Relaxed structures from a DFT study of these cases:
- C on O's site with added F near the interface of amorphous SiO2 on amorphous InGaZnO4
- C on O's site near the interface of amorphous SiO2 on amorphous InGaZnO4

They can include metastable forms and reference structures, such as a clean host or a free molecule. Learned potentials proposed many of the starting structures, and made any amorphous part.

A periodic cell (CGa20In20O149Si35Zn20, charge +4), relaxed in r2SCAN:
245
Lattice="11 0 0 0 11 0 0 0 26.3236" pbc="T T T"
O 6.845 4.419 0.031
O 7.458 9.829 0.164
Si 9.136 10.068 0.22
O 6.516 1.81 0.357
Zn 0.492 5.692 0.375
O 4.534 3.78 0.545
O 4.415 10.246 0.498
Ga 6.113 0.06 0.63
Zn 8.668 2.128 0.627
O 2.033 2.557 0.648
O 1.595 7.359 0.592
In 5.425 5.752 0.913
O 9.625 5.955 0.905
O 1.72 10.37 0.896
O 9.994 8.942 1.035
O 6.682 7.382 1.132
O 9.134 0.374 1.201
Ga 0.839 8.642 1.813
Zn 2.977 3.983 1.875
In 8.678 7.423 1.883
O 9.053 3.415 2.018
In 1.839 1.144 2.118
O 1.123 4.791 2.105
Zn 4.455 9.547 2.538
O 6.091 10.994 2.516
Ga 10.698 3.723 2.714
O 4.31 5.554 2.688
O 2.465 8.608 2.91
Zn 8.058 10.772 2.94
O 6.032 3.202 3.025
O 10.813 7.459 3.011
O 0.297 2.023 3.127
O 3.348 0.044 3.204
O 3.059 2.648 3.366
Zn 7.874 2.887 3.386
O 8.261 8.891 3.384
In 4.924 1.528 3.457
Zn 3.555 7.123 3.592
Zn 0.87 6.011 3.732
O 7.17 5.95 3.684
Ga 5.679 4.831 3.793
O 0.296 10.042 3.783
O 5.046 8.409 4.096
O 8.475 1.196 4.214
Zn 6.862 7.81 4.346
Ga 2.137 10.019 4.253
O 10.418 4.702 4.353
In 10.634 0.844 4.709
In 9.994 8.505 4.664
O 2.375 6.315 4.923
Ga 2.714 2.204 5.214
In 8.588 5.43 5.274
O 1.719 0.649 5.391
O 7.403 3.735 5.372
O 4.865 4.838 5.45
O 4.497 1.692 5.492
O 8.383 7.451 5.704
O 2.682 9.138 5.773
O 9.41 10.224 5.93
Zn 4.71 8.829 6.002
O 2.054 3.695 6.147
Zn 0.108 3.987 6.138
O 0.1 7.337 6.094
In 8.186 2.022 6.24
O 10.284 2.237 6.202
Ga 3.22 5.18 6.261
Ga 1.865 7.647 6.476
C 8.37 10.112 6.676
Ga 5.808 3.99 6.792
O 7.727 0.133 7.048
O 6.025 7.831 7.028
O 9.657 5 7.137
Ga 4.852 1.128 7.305
O 6.294 2.285 7.346
O 4.494 10.295 7.267
O 3.023 6.583 7.423
Ga 7.751 8.405 7.463
In 2.259 10.613 7.585
Ga 10.333 6.655 7.669
O 3.087 1.549 7.773
O 6.833 5.156 7.821
O 4.156 4.174 7.917
O 0.325 0.126 8.098
Zn 10.627 1.838 8.18
O 1.514 8.67 8.184
O 8.701 2.384 8.379
O 9.37 8.01 8.396
Ga 2.653 3.151 8.502
Zn 5.786 6.72 8.623
Ga 8.078 4.134 8.722
Zn 10.692 9.436 8.7
O 0.806 3.325 8.77
O 0.577 6.166 8.935
In 5.078 9.639 9.23
O 5.504 0.733 9.268
Ga 7.202 1.49 9.312
O 7.069 8.95 9.266
In 2.397 7.173 9.483
O 4.44 7.748 9.653
Ga 10.95 4.64 9.767
Zn 5.039 4.254 9.875
O 3.129 10.464 9.914
O 6.812 3.27 9.956
O 9.107 4.984 9.963
O 3.401 3.017 10.264
O 3.477 5.634 10.591
O 6.24 6.011 10.571
O 10.367 10.049 10.572
O 8.109 0.612 10.701
In 8.374 9.324 10.837
In 3.95 1.125 10.86
Zn 1.458 10.093 10.934
Ga 7.949 5.732 11.306
O 9.849 2.559 11.4
O 0.68 4.921 11.409
O 1.627 8.17 11.381
Ga 10.32 0.762 11.517
Ga 4.728 6.737 11.475
Zn 2.556 4.229 11.566
O 1.187 0.882 11.747
O 8.96 7.216 11.681
In 7.778 2.531 11.887
O 5.747 1.758 12.02
In 0.202 6.822 12.364
O 4.616 8.372 12.356
O 7.502 4.497 12.602
Zn 10.794 3.732 12.72
O 7.471 9.329 12.718
O 3.638 0.799 12.968
O 4.501 5.565 13.129
O 9.859 10.835 13.15
In 2.7 8.594 13.336
Si 5.142 1.268 13.484
O 2.414 3.956 13.45
O 10.208 5.408 13.609
O 2.075 6.615 13.577
Zn 8.505 7.822 13.588
Zn 7.898 0.007 13.684
O 10.419 8.265 13.675
Ga 5.727 9.053 13.722
In 1.755 1.341 13.847
O 8.231 1.909 13.931
O 1.305 10.086 13.939
Si 3.056 5.361 13.989
O 5.936 10.924 13.958
O 10.887 2.402 14.097
In 5.984 4.29 14.066
Si 10.709 9.793 14.101
O 5.217 2.489 14.489
O 6.75 7.716 14.556
O 4.078 9.031 14.833
Si 9.47 2.384 14.92
Si 9.798 5.331 15.184
O 9.101 3.887 15.401
O 3.467 5.488 15.535
O 8.729 6.54 15.493
O 10.072 9.938 15.578
O 2.336 1.673 15.732
O 6.409 5.28 15.71
Si 7.103 6.693 15.804
O 0.103 5.496 16.097
O 9.629 1.427 16.194
Si 4.008 9.535 16.405
O 5.274 10.504 16.53
O 7.791 10.661 16.649
Si 9.386 10.906 16.688
O 2.643 10.289 16.78
O 4.383 3.582 17.005
Si 2.448 0.891 17.12
Si 3.628 4.99 17.083
O 6.719 7.362 17.212
O 4.221 8.284 17.369
Si 6.441 0.087 17.457
O 6.258 1.69 17.55
Si 0.582 5.397 17.64
O 2.123 4.902 17.686
O 1.141 1.096 18.04
Si 4.889 2.441 18.015
O 4.571 5.907 18.042
O 3.699 1.348 18.064
Si 5.324 7.333 18.065
O 9.985 10.636 18.144
O 0.459 6.887 18.275
O 10.601 4.387 18.439
O 6.408 10.434 18.936
Si 10.92 0.673 18.984
O 9.986 1.954 19.305
O 5.211 3.114 19.453
O 5.757 7.92 19.517
Si 10.31 3.467 19.739
O 2.451 7.904 19.707
Si 0.942 7.305 19.754
Si 5.748 9.472 20.048
O 4.183 9.797 20.331
O 0.431 10.998 20.347
O 3.049 4.277 20.421
O 10.987 8.405 20.464
O 9.06 4.048 20.619
O 0.628 3.406 20.681
Si 4.596 3.928 20.682
O 0.962 5.971 20.662
Si 3.181 8.682 20.929
O 5.333 5.354 20.969
Si 1.631 4.581 21.106
Si 0.508 9.707 21.297
O 6.496 9.649 21.462
O 3.963 7.582 21.848
O 2.029 9.42 21.794
O 4.737 3.039 22.03
Si 8.711 3.957 22.186
Si 4.992 6.383 22.165
O 7.35 3.14 22.482
O 6.403 7.025 22.635
O 10.64 9.969 22.625
O 1.827 4.689 22.707
O 5.884 0.884 22.828
Si 5.938 2.48 22.942
O 8.567 5.455 22.872
Si 6.542 10.414 22.891
O 9.983 3.299 22.952
O 8.827 8.156 23.125
O 8.122 10.693 23.158
Si 7.872 6.865 23.262
O 4.325 5.51 23.401
Si 9.323 9.681 23.464
Si 2.869 4.96 23.884
O 5.861 9.592 24.113
O 5.644 2.909 24.488
Si 10.461 3.251 24.488
O 0.646 2.176 24.734
O 2.905 3.55 24.71
O 2.303 6.188 24.829
O 7.61 6.748 24.882
O 9.684 9.981 25.039
O 10.809 4.734 25.104
O 2.713 9.004 25.192
O 2.864 0.792 25.253
O 9.065 2.937 25.307
Si 2.14 2.279 25.365
In 6.221 8.239 25.555
In 8.685 5.077 25.66
Si 2.747 7.458 25.735
Si 2.908 10.37 26.049
Si 5.816 3.173 26.051
O 4.321 7.219 26.156

A periodic cell (CGa20In20O149Si35Zn20, charge +4), relaxed in r2SCAN:
245
Lattice="11 0 0 0 11 0 0 0 26.3236" pbc="T T T"
O 6.884 4.435 -0.001
O 7.497 9.844 0.158
Si 9.179 10.08 0.19
O 6.566 1.829 0.364
Zn 0.528 5.702 0.37
O 4.47 10.253 0.491
Ga 6.161 0.083 0.637
Zn 8.717 2.163 0.638
O 4.583 3.789 0.553
O 1.619 7.379 0.587
O 2.086 2.572 0.652
In 5.47 5.756 0.911
O 9.657 5.982 0.854
O 1.775 10.388 0.895
O 10.036 8.966 1.025
O 9.194 0.396 1.15
O 6.718 7.393 1.157
Ga 0.871 8.666 1.821
Zn 3.012 3.994 1.885
In 8.736 7.44 1.86
O 9.098 3.455 2.018
In 1.899 1.153 2.117
O 1.161 4.816 2.112
Zn 4.502 9.552 2.53
O 6.142 10.996 2.518
Ga 10.739 3.747 2.726
O 4.347 5.554 2.687
O 2.511 8.607 2.895
Zn 8.135 10.78 2.889
O 6.088 3.196 3.044
O 10.832 7.475 3.01
O 0.384 2.064 3.134
O 3.399 0.046 3.214
O 3.125 2.652 3.378
Zn 7.935 2.897 3.398
O 8.299 8.896 3.371
In 4.982 1.522 3.479
Zn 3.587 7.125 3.582
O 7.189 5.927 3.738
Zn 0.887 6.034 3.746
O 0.353 10.047 3.739
Ga 5.692 4.819 3.798
O 8.609 1.204 4.098
O 5.076 8.414 4.09
Ga 2.181 10.006 4.245
Zn 6.888 7.818 4.309
O 10.427 4.732 4.361
In 10.708 0.867 4.691
In 10.004 8.527 4.665
O 2.421 6.306 4.921
Ga 2.757 2.2 5.218
In 8.574 5.426 5.327
O 1.775 0.633 5.408
O 7.461 3.659 5.429
O 4.543 1.694 5.522
O 4.899 4.775 5.461
O 8.354 7.495 5.734
O 2.709 9.109 5.76
Zn 4.731 8.816 5.998
O 9.588 10.263 5.97
Zn 0.144 4.021 6.129
O 0.116 7.331 6.056
O 10.365 2.265 6.201
O 2.099 3.682 6.163
In 8.253 1.93 6.265
Ga 3.261 5.165 6.253
C 8.488 10.779 6.404
Ga 1.882 7.63 6.469
Ga 5.861 3.884 6.779
O 7.515 10.082 6.794
O 5.946 7.721 7.043
O 9.691 5.038 7.145
Ga 4.864 1.074 7.329
O 4.481 10.254 7.292
O 6.36 2.156 7.381
O 2.961 6.513 7.455
Ga 7.655 8.303 7.485
Ga 10.326 6.718 7.648
In 2.272 10.607 7.587
O 3.119 1.541 7.807
O 6.858 5.096 7.797
O 4.23 4.146 7.937
O 0.404 0.191 8.228
Zn 10.68 1.89 8.174
O 1.494 8.673 8.151
O 9.348 8.125 8.271
O 8.733 2.353 8.411
Ga 2.683 3.164 8.496
Zn 5.654 6.585 8.588
Ga 8.085 4.096 8.734
Zn 10.673 9.503 8.676
O 0.839 3.4 8.759
O 0.487 6.266 8.996
O 5.518 0.674 9.301
O 7.048 8.879 9.287
In 5.066 9.586 9.259
Ga 7.197 1.48 9.354
In 2.348 7.189 9.502
O 4.403 7.703 9.648
Ga 10.934 4.683 9.757
Zn 5.044 4.207 9.916
O 3.125 10.428 9.931
O 6.82 3.243 9.974
O 9.084 4.981 9.968
O 3.406 3.006 10.276
O 3.403 5.63 10.599
O 6.18 5.941 10.562
O 10.337 10.019 10.574
O 8.111 0.583 10.724
In 3.939 1.101 10.852
In 8.353 9.295 10.851
Zn 1.426 10.101 10.925
Ga 7.904 5.711 11.302
O 9.812 2.548 11.419
O 0.646 4.915 11.412
O 1.598 8.176 11.391
Ga 10.27 0.744 11.508
Ga 4.68 6.707 11.469
Zn 2.518 4.207 11.565
O 1.142 0.88 11.742
O 8.912 7.197 11.678
In 7.759 2.521 11.929
O 5.733 1.749 12.023
O 4.598 8.351 12.343
In 0.18 6.812 12.369
O 7.468 4.492 12.617
Zn 10.765 3.721 12.72
O 7.448 9.315 12.732
O 3.613 0.79 12.956
O 4.468 5.545 13.124
O 9.829 10.825 13.157
In 2.679 8.588 13.325
Si 5.115 1.254 13.482
O 2.377 3.945 13.452
O 10.184 5.399 13.614
O 2.051 6.608 13.582
Zn 8.478 7.798 13.591
O 10.389 8.255 13.671
Ga 5.706 9.033 13.714
Zn 7.873 10.989 13.716
In 1.724 1.331 13.835
O 1.283 10.075 13.928
O 8.206 1.894 13.962
Si 3.024 5.348 13.987
O 5.906 10.908 13.953
O 10.864 2.397 14.106
In 5.944 4.281 14.079
Si 10.688 9.783 14.098
O 5.188 2.474 14.488
O 6.718 7.686 14.55
O 4.057 9.015 14.824
Si 9.453 2.377 14.936
Si 9.78 5.323 15.19
O 9.084 3.88 15.415
O 3.453 5.469 15.53
O 8.71 6.533 15.496
O 10.078 9.932 15.586
O 2.334 1.655 15.713
O 6.398 5.258 15.723
Si 7.083 6.676 15.805
O 0.087 5.489 16.101
O 9.62 1.423 16.209
Si 3.991 9.517 16.397
O 5.263 10.477 16.523
O 7.783 10.648 16.621
Si 9.379 10.898 16.69
O 2.629 10.276 16.774
O 4.376 3.568 17.001
Si 2.436 0.88 17.105
Si 3.617 4.974 17.08
O 6.703 7.353 17.209
Si 6.435 0.069 17.439
O 4.201 8.264 17.358
O 6.245 1.67 17.529
Si 0.576 5.388 17.64
O 2.113 4.88 17.682
O 1.119 1.093 18.01
Si 4.88 2.421 18.006
O 4.558 5.893 18.039
O 3.684 1.335 18.054
Si 5.307 7.321 18.059
O 9.96 10.638 18.155
O 0.473 6.882 18.269
O 10.595 4.388 18.451
O 6.42 10.418 18.918
Si 10.915 0.673 18.978
O 9.99 1.955 19.323
O 5.215 3.087 19.444
O 5.747 7.911 19.508
Si 0.963 7.299 19.745
O 2.471 7.899 19.698
Si 10.316 3.469 19.754
Si 5.758 9.465 20.036
O 4.196 9.801 20.323
O 0.457 10.992 20.326
O 3.061 4.247 20.418
O 0.007 8.4 20.452
O 9.076 4.06 20.644
O 0.639 3.405 20.689
Si 4.611 3.908 20.674
O 0.988 5.966 20.654
O 5.339 5.341 20.946
Si 3.201 8.678 20.92
Si 1.65 4.575 21.107
Si 0.529 9.704 21.279
O 6.512 9.642 21.446
O 3.988 7.58 21.836
O 2.048 9.415 21.784
O 4.768 3.031 22.028
Si 5.016 6.376 22.142
Si 8.738 3.942 22.212
O 7.381 3.119 22.496
O 6.442 7.004 22.586
O 10.657 9.972 22.601
O 1.857 4.699 22.706
O 5.903 0.87 22.825
Si 5.962 2.466 22.944
O 8.584 5.427 22.944
Si 6.558 10.398 22.88
O 10.023 3.287 22.956
O 8.863 8.136 23.093
O 8.138 10.673 23.146
Si 7.886 6.865 23.26
O 4.359 5.513 23.39
Si 9.345 9.665 23.438
Si 2.902 4.973 23.88
O 5.879 9.566 24.093
O 5.663 2.893 24.49
Si 10.508 3.251 24.493
O 0.692 2.176 24.743
O 2.942 3.567 24.711
O 2.345 6.206 24.824
O 7.612 6.782 24.879
O 9.715 9.954 25.011
O 10.864 4.736 25.095
O 2.76 9.016 25.192
O 2.919 0.808 25.255
O 9.107 2.95 25.305
Si 2.187 2.292 25.369
In 8.722 5.096 25.609
In 6.238 8.261 25.579
Si 2.78 7.472 25.74
Si 5.857 3.182 26.047
Si 2.958 10.384 26.046
O 4.351 7.228 26.176

A periodic cell (CGa20In20O149Si35Zn20), relaxed in r2SCAN:
245
Lattice="11 0 0 0 11 0 0 0 26.3236" pbc="T T T"
O 6.825 4.567 0.038
Si 9.275 10.117 0.101
O 7.58 9.99 0.179
O 4.65 10.318 0.163
O 9.705 0.593 0.437
O 6.657 1.914 0.411
O 4.582 3.79 0.59
Zn 0.435 5.822 0.559
O 1.515 7.505 0.558
Ga 6.226 0.175 0.734
Zn 8.784 2.183 0.656
O 2.103 2.545 0.754
O 1.98 10.449 0.863
In 5.362 5.825 0.965
O 9.547 6.077 1.035
O 6.649 7.464 1.156
O 9.975 9.086 1.176
Ga 0.859 8.808 1.92
Zn 2.963 3.919 1.996
In 8.629 7.612 1.956
In 1.834 1.068 2.232
O 8.994 3.345 2.171
O 1.044 4.808 2.196
O 6.021 10.834 2.503
O 4.254 5.465 2.716
Zn 4.564 9.451 2.692
Ga 10.63 3.725 2.865
O 2.613 8.525 2.861
O 5.961 2.932 3.171
O 10.883 7.584 3.158
O 0.396 2.123 3.311
O 0.632 10.309 3.253
O 3.448 10.989 3.34
O 3.102 2.578 3.46
Zn 7.827 2.624 3.511
O 8.098 8.601 3.692
Ga 5.532 4.59 3.812
Zn 0.787 6.004 3.844
Zn 3.575 7.054 3.76
O 7.014 5.679 3.943
Zn 7.407 10.378 3.88
In 5.019 1.262 3.98
O 8.527 0.943 4.136
O 5.043 8.275 4.225
Ga 2.2 9.904 4.184
O 10.311 4.696 4.483
In 10.577 0.737 4.651
Zn 6.745 7.453 4.84
In 9.872 8.228 4.878
O 2.33 6.228 4.985
Ga 2.553 2.243 5.202
O 6.097 10.929 5.257
O 1.679 0.615 5.444
O 4.788 4.683 5.49
In 8.345 5.045 5.508
O 7.309 3.187 5.598
O 2.489 9.081 5.76
O 4.285 1.959 5.9
O 8.488 7.083 5.939
O 9.938 10.052 5.853
Zn 5.051 9.351 5.955
O 10.173 2.07 6.241
Zn 10.934 3.845 6.232
O 1.908 3.634 6.26
Ga 3.165 5.058 6.287
O 0.078 7.217 6.308
In 7.963 1.238 6.39
Ga 1.834 7.588 6.611
Ga 5.677 3.558 6.746
O 6.162 7.94 6.87
C 8.852 10.273 6.862
O 9.517 4.832 7.324
In 2.026 10.565 7.33
O 2.94 6.411 7.483
Ga 7.726 8.777 7.503
O 4.252 10.196 7.532
Ga 4.594 1.004 7.599
O 6.709 4.941 7.648
O 6.199 1.875 7.654
Ga 10.032 6.647 7.756
O 4.073 3.967 7.913
O 2.877 1.342 8.193
Zn 10.492 1.877 8.193
O 1.642 8.689 8.288
Zn 5.871 6.664 8.38
O 8.559 2.206 8.488
Ga 2.481 3.091 8.47
Zn 9.818 10.401 8.543
O 0.53 0.272 8.608
Ga 8.05 4.019 8.611
O 0.675 3.363 8.73
O 8.842 7.715 8.661
O 0.417 6.22 8.957
O 6.978 9.529 9.169
Ga 6.863 1.482 9.529
In 2.412 6.987 9.466
O 4.49 7.631 9.466
In 4.889 9.625 9.613
O 5.108 0.735 9.719
Zn 4.886 4.059 9.824
Ga 10.891 4.662 9.774
O 6.685 3.37 9.937
O 9.043 4.809 9.985
Zn 1.079 9.621 10.03
O 3.181 3.038 10.272
O 6.537 6.414 10.468
O 10.156 10.152 10.48
O 3.675 5.55 10.581
In 8.393 8.836 10.566
O 2.972 10.063 10.692
In 3.21 1.087 10.891
O 7.823 0.831 10.977
O 1.481 7.998 11.164
O 9.934 2.552 11.339
Ga 8.051 5.761 11.256
Ga 4.926 6.737 11.347
O 0.741 4.916 11.378
Ga 10.491 0.791 11.504
Zn 2.609 4.273 11.629
O 9.18 7.145 11.681
O 1.268 1.253 11.823
In 7.878 2.78 11.838
O 4.799 8.468 12.053
O 5.767 2.509 12.335
In 0.316 6.796 12.43
O 7.545 9.22 12.459
O 7.603 4.681 12.649
Zn 10.909 3.677 12.658
In 2.791 8.943 12.732
Zn 7.921 0.127 12.911
O 3.676 1.035 12.984
O 4.658 5.76 13.114
O 9.95 10.878 13.078
O 6.027 0.05 13.501
Si 5.191 1.467 13.482
O 2.532 4.241 13.508
O 2.276 6.932 13.464
Zn 8.583 7.896 13.528
Ga 5.826 9.156 13.488
O 10.349 5.358 13.616
O 10.491 8.313 13.674
O 8.293 1.932 13.837
O 1.377 10.179 13.819
In 1.79 1.392 13.925
In 5.934 4.154 13.934
Si 3.196 5.666 13.941
Si 10.793 9.851 14.037
O 10.924 2.455 14.128
O 6.793 7.878 14.5
O 4.126 9.225 14.5
O 5.223 2.394 14.783
Si 9.462 2.4 14.866
Si 9.793 5.319 15.132
O 8.721 6.547 15.342
O 9.076 3.899 15.379
O 6.362 5.334 15.494
O 3.487 5.72 15.533
O 10.224 10.039 15.543
Si 7.088 6.721 15.633
O 2.215 1.839 15.824
O 0.038 5.518 16.127
Si 4.114 9.655 16.083
O 9.632 1.495 16.189
O 5.37 10.65 16.257
O 2.768 10.393 16.582
O 7.863 10.666 16.647
Si 9.445 10.955 16.624
O 4.415 3.732 17.025
Si 3.633 5.129 17.034
Si 2.516 0.935 17.096
O 6.784 7.305 17.113
O 4.376 8.404 17.056
Si 6.475 0.189 17.291
O 6.338 1.797 17.433
O 2.131 4.955 17.647
Si 0.58 5.417 17.631
Si 4.966 2.527 17.925
Si 5.367 7.447 17.896
O 3.807 1.401 17.973
O 4.518 6.08 18.015
O 10.046 10.671 18.09
O 1.295 0.993 18.154
O 0.467 6.91 18.267
O 10.636 4.42 18.494
O 6.31 10.567 18.782
Si 10.973 0.655 18.982
O 10.075 1.969 19.291
O 5.293 3.096 19.416
O 5.769 8.057 19.353
O 2.492 8.007 19.601
Si 1.026 7.316 19.714
Si 10.35 3.475 19.773
Si 5.771 9.587 19.932
O 4.22 9.867 20.325
O 0.37 10.968 20.379
O 3.095 4.1 20.458
O 0.047 8.357 20.475
O 1.169 5.976 20.599
O 0.652 3.427 20.73
Si 4.668 3.849 20.679
O 9.102 4.022 20.678
O 5.316 5.319 20.92
Si 3.232 8.717 20.862
Si 1.712 4.559 21.125
Si 0.543 9.67 21.302
O 6.595 9.788 21.304
O 3.978 7.565 21.732
O 2.086 9.433 21.75
O 4.884 2.98 22.028
Si 4.99 6.367 22.104
Si 8.77 3.943 22.26
O 7.471 3.03 22.533
O 6.415 6.996 22.492
O 1.87 4.725 22.721
O 10.717 9.869 22.656
Si 6.647 10.37 22.829
O 5.986 0.841 22.945
O 8.494 5.414 22.936
O 8.849 8.049 22.861
Si 6.038 2.442 23.017
O 10.089 3.409 23.03
O 8.23 10.603 23.136
Si 7.825 6.867 23.225
O 4.34 5.532 23.365
Si 9.364 9.497 23.409
Si 2.88 5.054 23.922
O 5.977 9.384 23.903
O 5.716 2.939 24.532
Si 10.498 3.445 24.598
O 2.914 3.688 24.808
O 2.335 6.341 24.77
O 7.577 6.897 24.842
O 0.669 2.362 24.856
O 9.669 9.463 24.991
O 2.767 9.098 25.129
O 2.908 0.921 25.183
O 10.842 4.942 25.182
O 9.069 3.188 25.363
Si 2.177 2.379 25.462
In 8.664 5.274 25.718
Si 2.714 7.583 25.748
In 6.182 8.431 25.66
Si 3.066 10.481 25.962
Si 5.886 3.239 26.111
O 4.273 7.304 26.225

A periodic cell (CGa20In20O149Si35Zn20, charge +2), relaxed in r2SCAN:
245
Lattice="11 0 0 0 11 0 0 0 26.3236" pbc="T T T"
O 6.869 4.457 0.002
Si 9.285 10.048 0.169
O 7.577 9.914 0.305
O 6.631 1.818 0.427
O 4.565 10.212 0.389
Zn 0.468 5.651 0.455
O 9.71 0.505 0.597
Zn 8.797 2.12 0.607
O 4.599 3.724 0.569
O 1.574 7.333 0.56
O 2.114 2.503 0.678
Ga 6.2 0.086 0.771
In 5.399 5.735 0.921
O 9.58 5.928 0.852
O 1.856 10.332 0.881
O 6.663 7.365 1.123
O 10.025 8.965 1.165
In 8.668 7.404 1.831
Zn 2.977 3.894 1.919
Ga 0.844 8.573 1.88
In 1.777 1.04 2.103
O 9.012 3.32 2.109
O 1.067 4.659 2.143
O 5.974 10.894 2.615
O 4.246 5.447 2.689
Zn 4.486 9.408 2.655
Ga 10.661 3.58 2.816
O 2.543 8.47 2.887
O 10.869 7.305 3.009
O 5.967 3.014 3.103
O 0.317 1.906 3.224
O 3.32 10.949 3.233
O 3.014 2.558 3.433
Zn 7.807 2.611 3.401
O 8.187 8.534 3.47
O 0.36 9.903 3.626
Zn 7.579 10.353 3.618
In 4.84 1.399 3.669
Zn 3.582 7.017 3.746
Ga 5.55 4.658 3.811
Zn 0.841 5.839 3.778
O 7.014 5.749 3.928
O 8.486 0.974 4.086
O 5.055 8.251 4.207
Ga 2.141 9.856 4.21
O 10.406 4.518 4.463
In 9.974 8.331 4.616
In 10.503 0.623 4.679
Zn 6.907 7.601 4.82
O 2.305 6.183 5.006
Ga 2.558 2.099 5.216
In 8.45 5.019 5.322
O 1.624 0.491 5.408
O 4.743 4.524 5.454
O 6.972 9.916 5.453
O 7.316 3.259 5.558
O 4.301 1.547 5.705
O 2.744 9.039 5.743
O 8.729 7.012 5.789
O 9.391 9.998 5.898
Zn 4.968 9.012 6.08
O 1.927 3.53 6.23
O 10.182 1.95 6.279
Zn 10.951 3.72 6.313
Ga 3.167 4.977 6.322
O 0.149 7.713 6.287
In 8.065 1.461 6.445
C 7.939 10.254 6.409
Ga 1.952 7.548 6.523
Ga 5.745 3.653 6.784
O 6.239 7.785 7.017
O 9.521 4.813 7.223
In 2.164 10.498 7.312
O 3.055 6.421 7.448
Ga 9.979 6.661 7.437
Ga 4.603 0.972 7.609
O 6.144 1.946 7.599
Zn 10.451 9.387 7.647
O 4.393 10.143 7.57
O 6.696 4.963 7.713
Ga 7.57 8.865 7.797
O 4.038 3.927 7.88
O 2.835 1.325 8.047
O 0.313 10.954 8.248
Zn 10.446 1.651 8.322
O 1.66 8.689 8.275
O 9.209 8.095 8.369
O 8.556 2.246 8.477
Ga 2.454 3.045 8.483
Zn 5.789 6.635 8.514
O 0.442 6.163 8.632
O 0.614 3.258 8.73
Ga 8.026 4.056 8.658
In 2.349 6.971 9.433
Ga 6.796 1.53 9.483
O 4.395 7.667 9.547
O 6.948 9.306 9.495
Ga 10.854 4.732 9.617
O 5.055 0.757 9.665
In 4.848 9.639 9.802
O 6.671 3.356 9.948
Zn 4.877 4.122 9.875
O 9.025 4.974 9.908
Zn 1.039 9.683 10.074
O 3.184 3.031 10.244
O 6.364 6.199 10.464
O 3.566 5.552 10.581
O 2.913 10.176 10.754
O 10.398 10.444 10.754
O 7.727 0.743 10.85
In 8.453 9.668 10.902
In 3.245 1.164 11.086
O 1.467 8.015 11.111
Ga 8.012 5.889 11.24
O 0.609 5.025 11.279
O 9.831 2.574 11.403
Ga 4.83 6.757 11.37
Zn 2.416 4.277 11.541
O 9.043 7.351 11.656
Ga 10.652 0.963 11.821
In 7.806 2.669 11.873
O 1.349 1.669 11.985
O 4.826 8.55 12.054
O 5.748 2.491 12.336
In 0.209 6.932 12.375
Zn 10.651 3.873 12.605
O 7.655 4.671 12.577
In 2.767 8.948 12.796
O 7.634 9.504 12.804
O 3.663 1.124 13.144
O 4.62 5.75 13.087
O 9.976 0.072 13.349
O 2.244 6.884 13.409
O 2.503 4.188 13.463
Si 5.184 1.559 13.577
O 10.281 5.521 13.63
Zn 8.573 7.934 13.561
Ga 5.816 9.231 13.559
O 6 0.152 13.698
O 10.471 8.427 13.681
O 1.419 10.213 13.742
Zn 7.976 0.209 13.754
In 6.028 4.268 13.924
Si 3.167 5.638 13.919
In 1.942 2.06 14.045
O 8.268 2.114 14.005
O 10.896 2.705 14.138
Si 10.883 9.928 14.127
O 6.712 7.797 14.406
O 4.13 9.224 14.531
O 5.205 2.58 14.799
Si 9.508 2.574 14.983
Si 9.806 5.48 15.184
O 8.712 6.686 15.404
O 9.117 4.058 15.514
O 3.478 5.64 15.499
O 6.41 5.35 15.555
Si 7.059 6.779 15.644
O 10.38 10.07 15.67
O 2.13 2.04 16.019
O 0.093 5.695 16.115
Si 4.086 9.695 16.109
O 9.745 1.569 16.218
O 5.416 10.587 16.308
O 2.769 10.53 16.499
O 7.924 10.774 16.496
Si 9.529 0.025 16.66
Si 3.632 5.116 17.035
O 4.419 3.728 17.08
O 6.691 7.458 17.057
O 4.232 8.452 17.115
Si 2.501 1.003 17.171
Si 6.54 0.18 17.288
O 6.348 1.78 17.426
O 2.127 4.983 17.642
Si 0.603 5.519 17.631
Si 5.292 7.505 17.889
O 3.827 1.403 18.029
Si 4.994 2.522 17.96
O 4.515 6.101 17.975
O 9.975 10.74 18.172
O 1.308 0.918 18.256
O 0.54 6.997 18.296
O 10.611 4.527 18.452
O 6.477 10.528 18.774
Si 10.944 0.696 19.061
O 10.079 2.05 19.258
O 5.743 8.066 19.348
O 5.375 3.09 19.437
O 2.572 8.085 19.631
Si 10.346 3.561 19.721
Si 1.115 7.382 19.742
Si 5.848 9.59 19.928
O 4.314 9.945 20.334
O 3.122 4.059 20.389
O 0.267 0.037 20.492
O 0.133 8.404 20.523
O 9.103 4.093 20.649
O 1.284 6.027 20.6
O 0.654 3.497 20.66
Si 4.692 3.857 20.662
O 5.288 5.352 20.892
Si 3.307 8.811 20.884
Si 1.762 4.569 21.067
O 6.663 9.715 21.317
Si 0.588 9.724 21.36
O 2.159 9.562 21.745
O 4.037 7.647 21.775
O 4.889 3.006 22.03
Si 5.007 6.394 22.09
Si 8.795 3.915 22.222
O 7.477 3.035 22.495
O 6.463 6.965 22.476
O 1.923 4.66 22.671
O 10.801 9.825 22.756
Si 6.7 10.354 22.817
O 6.02 0.819 22.854
O 10.106 3.305 22.949
O 8.893 8.027 22.878
Si 6.054 2.416 22.97
O 8.555 5.364 22.998
O 8.283 10.594 23.117
Si 7.869 6.839 23.209
O 4.369 5.533 23.348
Si 9.4 9.48 23.429
Si 2.927 4.971 23.873
O 6.029 9.436 23.965
O 5.743 2.845 24.513
Si 10.542 3.288 24.508
O 2.969 3.574 24.731
O 0.72 2.204 24.759
O 2.352 6.218 24.767
O 7.602 6.841 24.826
O 9.616 9.453 25.029
O 10.902 4.77 25.099
O 2.943 0.796 25.235
O 2.773 8.998 25.174
O 9.111 3.022 25.279
Si 2.217 2.28 25.385
In 8.687 5.126 25.54
In 6.242 8.329 25.625
Si 2.753 7.455 25.732
Si 3.021 10.364 26.029
Si 5.901 3.153 26.083
O 4.32 7.208 26.178
